Within PBEsol on rescaled r²SCAN geometries, B hopping between interstitial positions in Ni2Si in Pnma (remark: not checked against measurements; reaching this path from the most stable site may cost more) is found to have a diffusion barrier in the (100) plane without zero-point correction of 0.95 eV and a diffusion barrier in the (100) plane with r2SCAN zero-point correction of 0.93 eV.